We ran ωB97M-V//ωB97X-D3(BJ) on the dissociation of isolated SeO⁻ to the Se⁻ + O limit (remark: not checked against measurements) and found that its fragmentation energy at 0 K is 3.73 eV.